DFT results

When WMo3S8 in Pmm2, orthorhombic ((010) in-plane biaxial strain of +1%) is calculated with r2SCAN+D3(BJ), the calculated lowest direct band-gap energy E_dir is 1.471 eV.